Calculated properties

Task: estimate the HSE result for Nb2CrMo3 [R-3m].
Answer: ΔH_f 0.26 eV/atom

Task: estimate the GGA-PBEsol result for the point defect Sc_{Y}⁰ in Y₂ScNiCu₂Al₃ [Amm2] (36-atom simulation cell, with respect to the elemental phases).
Answer: formation enthalpy -0.01 eV

Task: estimate the r²SCAN result for the point defect Fe_{Ge} in α-GeSe (sublattice concentration 1/16).
Answer: total spin magnetic moment of the cell 4 μB and maximum spin magnetic moment on a single atom 3.373 μB

Q: What does r²SCAN give for Ti₃Cu₂AgS₈ [R3̄m]?
A: The polycrystalline transverse sound velocity is 2.506 km/s and the θ_D from the mean sound velocity is 318.9 K.

Task: estimate the GGA-PBEsol result for a (010)-oriented La₆NSe₃S₂ surface [C2/m] (t_film = 18.4 Å).
Answer: work function Φ 2.71 eV

Q: What does rev-vdW-DF2 give for Ta₆W₂SeSTe₁₄ [Pm]?
A: The ΔH_f is -0.28 eV/atom.

Q: What does r²SCAN give for LaY₂Fe₉ [R3̄m]?
A: The ρ is 7.041 g/cm3, the average nearest-neighbor distance is 2.640 Å, the lattice constant a is 5.215 Å, the c is 24.61 Å and the Fe–neighbour distance averaged over the 6 closest atoms is 2.555 Å.

Q: What does LDA give for a (010)-oriented Na₂CuF₄ surface [P2₁/c] (t_film = 9.2 Å)?
A: The net magnetic moment μ is 0.14 μ_B/atom.

Task: estimate the HSE result for a (110) film of GdPtSi (around 7 Å in thickness).
Answer: work function Φ 3.84 eV

Task: estimate the r²SCAN result for the (010) surface of CdZnO2 [Cmc21] (19.0 Å film).
Answer: E_vac − E_CBM 5.31 eV

Q: What does PET-OMat-S (machine-learned potential) give for Sc₇Ge₂Te₂ [Imm2] (remark: without LO-TO splitting)?
A: The highest-frequency Γ mode without LO–TO splitting is 264 cm⁻¹.

Q: What does r²SCAN give for the (110) surface of Sc3TiIr4 [P4/mmm] (4.4 Å film)?
A: The DOS within ~0.2 eV of E_F is 0.564 states/eV per atom.

Task: estimate the HSE result for the point defect V_{Tl}⁰ (4-fold site) in Tl₂SnO₃ [Pnma] (48-atom simulation cell, with respect to the elemental phases) (remark: doubtful: it includes the strain energy of another functional's geometry).
Answer: formation enthalpy 1.46 eV

Task: estimate the WC result for a (001)-oriented Ti₂VGe₆ surface [C222] (t_film = 13.4 Å).
Answer: DOS within ~0.2 eV of E_F 0.694 states/eV per atom

Task: estimate the r²SCAN result for Pb₅S₂SeTe₂ [C2].
Answer: lattice constant a 7.673 Å, b-axis lattice constant 22.07 Å and c 4.390 Å

Q: What does BLYP give for NbPd [P4/mmm] (remark: doubtful: it includes the strain energy of another functional's geometry)?
A: The ΔH_f is -0.22 eV/atom.

Task: estimate the HSE result for ordered Y₄Ge₂.₅Sn₀.₅ [I4̄].
Answer: DOS within ~0.4 eV of E_F 0.337 states/eV per atom

Q: What does HISS give for a (100)-oriented Y₄CSn₂ surface [I4/mmm] (t_film = 4.7 Å)?
A: The calculated band gap is 0.81 eV.

Task: estimate the LDA result for the point defect Bᵢ⁰ in Y₃In₄ [R3̄] (yttrium-rich, 28 atoms/cell) (remark: doubtful: it includes the strain energy of another functional's geometry).
Answer: formation enthalpy 0.97 eV

Q: What does PET-MAD-S 1.6 (machine-learned potential) give for Zr4Ag3 [I4/mmm]?
A: The atomic volume is 20.7 Å³/atom.

Task: estimate the r²SCAN result for the point defect Ag_{Si}⁰ in SrAgSi [P6₃/mmc] (24-atom simulation cell, with respect to the elemental phases).
Answer: formation enthalpy 0.27 eV

Q: What does HSE give for the point defect Pb_{Hf} in HfGeO₄ [C2/c] (sublattice concentration 1/4)?
A: The ΔE_sub is 9.49 eV.

Q: What does HISS+SOC give for a (110)-oriented chalcopyrite CdSiP₂ surface (t_film = 10.0 Å)?
A: The E_vac − E_CBM is 4.15 eV.

Task: estimate the r²SCAN result for ZnCd₃As₄O₁₄ [P1].
Answer: calculated band gap 2.52 eV

Task: estimate the WC result for the (001) surface of HfCo4Ge6 [I-42m] (12.8 Å film) (remark: doubtful: it includes the strain energy of another functional's geometry).
Answer: surface energy γ 1.45 J m⁻²

Q: What does HSE give for a (110) film of LaYRuCu (thickness ≈ 7 Å, Ag substituted for the outermost Cu)?
A: The calculated band gap is 0.00 eV.

Task: estimate the GGA-PBEsol result for the point defect In_{Si} in naquite (FeSi) (sublattice concentration 1/16).
Answer: calculated electronic gap between occupied and empty levels 0.000 eV

Q: What does r²SCAN give for the point defect Hf_{Ti} in TiMoAuAl [Pmmm] (sublattice concentration 1/8)?
A: The lattice constant a is 3.440 Å, the b-axis lattice constant is 4.126 Å, the c is 4.436 Å, the mean dopant-site bond length (CN = 12) is 2.875 Å and the change in average atomic volume is 1.110 %.

Q: What does r²SCAN give for the point defect Si_{B} (next to 3 As and 1 P) in B₄NP₂As [Cm] (sublattice concentration 1/16)?
A: The DOS within ~0.4 eV of E_F is 0.119 states/eV per atom.

Q: What does HSEsol give for Hf₄Ni₄Bi₃Sb [Fmm2] (remark: doubtful: it includes the strain energy of another functional's geometry)?
A: The mixing energy relative to HfNiBi and HfNiSb in the Pmma structure is -1.706 meV per atom.

Task: estimate the rev-vdW-DF2 result for a (010)-oriented ordered Ta₀.₅Nb₀.₅Mo surface [Cmm2] (t_film = 4.6 Å) (remark: doubtful: it includes the strain energy of another functional's geometry).
Answer: surface energy γ 2.80 J m⁻²

Task: estimate the rVV10 result for the (110) surface of USb [Pm-3m] (13.0 Å film).
Answer: work function Φ 4.02 eV